crystal	space group	method	result
Ti2AsSe2	R-3m	r2SCAN meta-GGA	mass per unit volume 5.25 g/cc; energy relative to the most stable decomposition products 28 meV/atom; cohesive energy Ec 4.63 eV/atom; Fermi-level density of states 0.51 per eV per atom
orthorhombic Pt3Cd7	Imm2	r2SCAN meta-GGA	mass per unit volume 10.32 g/cc; energy relative to the most stable decomposition products 51 meV/atom; Fermi-level density of states 0.28 per eV per atom
tetragonal BaIn2Al2	I4/mmm	r2SCAN+rVV10	mass per unit volume 5.30 g/cc; energy relative to the most stable decomposition products 30 meV/atom; cohesive energy Ec 3.37 eV/atom; Fermi-level density of states 0.25 per eV per atom
LiBiO2(OH)2	C2/m	r2SCAN+D4	mass per unit volume 5.64 g/cc; energy relative to the most stable decomposition products 24 meV/atom
Cu2InAlO4	P2/c	r2SCAN meta-GGA	mass per unit volume 5.90 g/cc; energy relative to the most stable decomposition products 55 meV/atom; cohesive energy Ec 4.91 eV/atom
rhombohedral Ti12AgC8O8	R-3m	r2SCAN meta-GGA	mass per unit volume 4.43 g/cc; energy relative to the most stable decomposition products 160 meV/atom; cohesive energy Ec 6.71 eV/atom; Fermi-level density of states 0.14 per eV per atom
triclinic CuVO3	P-1	r2SCAN+U	mass per unit volume 4.37 g/cc; energy relative to the most stable decomposition products 35 meV/atom
orthorhombic Fe3NiP3	Pnma	r2SCAN meta-GGA	mass per unit volume 6.45 g/cc; energy relative to the most stable decomposition products 74 meV/atom; cohesive energy Ec 4.48 eV/atom; Fermi-level density of states 0.31 per eV per atom
rhombohedral ZnHfO3	R-3	r2SCAN meta-GGA	mass per unit volume 8.41 g/cc; energy relative to the most stable decomposition products 114 meV/atom; cohesive energy Ec 6.09 eV/atom
trigonal KSi2	P-3m1	r2SCAN+rVV10	mass per unit volume 2.10 g/cc; cohesive energy Ec 3.54 eV/atom; Fermi-level density of states 0.305 per eV per atom
cubic Ag3NbTe4	P-43m	r2SCAN+rVV10	mass per unit volume 6.04 g/cc; energy relative to the most stable decomposition products 5 meV/atom; cohesive energy Ec 3.52 eV/atom
Sr5W3O14	Aea2	r2SCAN meta-GGA	mass per unit volume 6.39 g/cc; energy relative to the most stable decomposition products 65 meV/atom; cohesive energy Ec 6.18 eV/atom
tetragonal In4As3S	I-42m	r2SCAN+rVV10	mass per unit volume 5.19 g/cc; energy relative to the most stable decomposition products 111 meV/atom; cohesive energy Ec 3.18 eV/atom; Fermi-level density of states 0.25 per eV per atom
CeZr3C2N2	R-3m	r2SCAN meta-GGA	mass per unit volume 7.18 g/cc; energy relative to the most stable decomposition products 16 meV/atom; cohesive energy Ec 7.17 eV/atom; Fermi-level density of states 0.33 per eV per atom
cubic YSc3O6	Ia-3	r2SCAN meta-GGA	mass per unit volume 4.21 g/cc; energy relative to the most stable decomposition products 33 meV/atom; cohesive energy Ec 7.15 eV/atom
tetragonal FePd	P4/nmm	r2SCAN meta-GGA	mass per unit volume 9.82 g/cc; energy relative to the most stable decomposition products 4 meV/atom; cohesive energy Ec 4.49 eV/atom; Fermi-level density of states 0.61 per eV per atom